Calculated properties

With r2SCAN, we obtain for Cu2ZnSiSe2S2 in C2, No. 5 an energy separation between the two highest valence bands of 0.00 eV.
Calculations on NaRaSb in P-62m with r2SCAN+rVV10 yield an energy separation between the two highest valence bands of 0.20 eV.
With r2SCAN, we obtain for NaBeAs (sodium beryllium arsenide) in P63/mmc, No. 194 an energy separation between the two highest valence bands of 0.00 eV.
Calculations on Tl2In3I5 (thallium indium iodide) in C2/m, No. 12 with r2SCAN+rVV10 yield an energy separation between the two highest valence bands of 0.66 eV.